Mg6TiO8 (Fm-3m)
functional: r²SCAN
average volume per atom: 10.0 Å^3/atom